DFT results

When SiH3N(CH3)2 adsorbed on Si-terminated NiSi2(111) with 15.6 × 10¹⁴ atoms/cm² of predeposited Si (A = 1.15 nm²) is calculated with rev-vdW-DF2 (remark: the surface itself rearranges; the layer rearranges into a lower form than its reference), the shortest bond from adsorbate N to surface Si is 1.98 Å, the C-N bond length within the adsorbate is 1.50 Å, the N-Si bond length within the adsorbate is 1.84 Å and the longest Si-H bond length within the adsorbate is 1.49 Å.